First-principles data

Formula  Space group  Functional  Resistivity × MFP, worst axis [×10⁻¹⁶ Ω m²]
BaIrAuBi2  P21/m  r2SCAN+rVV10  33.8